Calculated properties

DFT-r2SCAN predicts that Si_B–Al_B in h-BN (at the measured lattice, charge -1) (remark: such values missed their lab check) has an initial-state ΔBE(N 1s) vs. defect-free crystal (single atom at r = 1.2 Å from defect center) of -2.44 eV, an initial-state ΔBE(N 1s) vs. defect-free crystal (single atom at r = 1.8 Å from defect center) of -1.75 eV, an initial-state ΔBE(N 1s) vs. defect-free crystal (single atom at r = 2.3 Å from defect center) of -1.24 eV, an initial-state ΔBE(N 1s) vs. defect-free crystal (single atom at r = 2.4 Å from defect center) of -1.75 eV, an initial-state ΔBE(N 1s) vs. defect-free crystal (single atom at r = 3.1 Å from defect center) of 0.83 eV and an initial-state N 1s BE shift vs. pristine bulk (one atom at 3.2 Å from the defect center, lower-valued of 2 distinct environments there) of -1.47 eV.